r2SCAN+rVV10 predicts that a bilayer of GaSe-type GaInTe2 (Te-Ga-In-Te from the bottom) on GaSe-type GaInTe2 (Te-In-Ga-Te from the bottom) midway between AbbA BaaB and AbbA CbbC stacking (registry given bottom first, anions in caps) (remark: not checked against measurements) has an E<sub>rel</sub> vs. AbbA BaaB stacking of 19.44 meV per unit cell and a vertical distance between the nearest atomic planes of adjacent layers of 3.635 angstrom.
LDA predicts that a bilayer of GaSe-type GaInS2 (S-In-Ga-S from the bottom) on GaSe in AbbA AccA stacking (stacking listed bottom to top, anions in uppercase, layers strained to a common in-plane lattice constant) (remark: not checked against measurements) has an E<sub>rel</sub> vs. AbbA BaaB stacking of 57.49 meV per unit cell, a vertical distance between the nearest atomic planes of adjacent layers of 3.690 angstrom and a potential step (top vacuum minus bottom vacuum) of 293.7 mV.
r2SCAN+rVV10 gives a bilayer of GaSe-type GaInS2 (S-Ga-In-S from the bottom) on GaSe-type GaInS2 (S-In-Ga-S from the bottom) in AbbA AccA stacking (registry given bottom first, anions in caps) (remark: not checked against measurements) an E<sub>rel</sub> vs. AbbA BaaB stacking of 75.45 meV per unit cell and a vertical distance between the nearest atomic planes of adjacent layers of 3.835 angstrom.
LDA gives an antiparallel bilayer of GaSe-type AlS midway between AbbA BaaB and AbbA CbbC stacking (registry given bottom first, anions in caps) (remark: not checked against measurements) an E<sub>rel</sub> vs. AbbA BaaB stacking of 12.86 meV per unit cell and a vertical distance between the nearest atomic planes of adjacent layers of 3.207 angstrom.
r2SCAN+rVV10 predicts that a bilayer of GaSe-type GaInSe2 (Se-Ga-In-Se from the bottom) in AbbA AccA stacking (registry given bottom first, anions in caps) (remark: not checked against measurements) has an E<sub>rel</sub> vs. AbbA BaaB stacking of 73.90 meV per unit cell, a vertical distance between the nearest atomic planes of adjacent layers of 3.902 angstrom and a potential step (top vacuum minus bottom vacuum) of -460.0 mV.
rev-vdW-DF2 gives a bilayer of GaSe-type Ga2SSe (Se-Ga-Ga-S from the bottom) on GaSe midway between AbbA BaaB and AbbA CbbC stacking (sites lettered from the bottom, anions in capitals, strained to a common lattice) (remark: not checked against measurements; sensitive to the choice of valence shells) an E<sub>rel</sub> vs. AbbA BaaB stacking of 13.04 meV per unit cell and a vertical distance between the nearest atomic planes of adjacent layers of 3.344 angstrom.
optB86b-vdW predicts that a bilayer of GaSe-type Ga2SSe (S-Ga-Ga-Se from the bottom) on GaSe-type Ga2SSe (Se-Ga-Ga-S from the bottom) in AbbA AccA stacking (registry given bottom first, anions in caps) (remark: not checked against measurements; sensitive to the choice of valence shells) has an E<sub>rel</sub> vs. AbbA BaaB stacking of 69.83 meV per unit cell and a vertical distance between the nearest atomic planes of adjacent layers of 3.743 angstrom.